Q: What does r2SCAN give for O at an interstitial site in gallium nitride (charge -2, C3v symmetry, local vibrational mode: the highest of 3 found about its light atoms, degenerate)?
A: The squared amplitude of the normalised mass-weighted eigenvector on one N atom at a distance of 2.36 Å from the defect O is 0.79 and the proportion of the vibrational mode's kinetic energy localised on the oxygen of the defect is 0.13.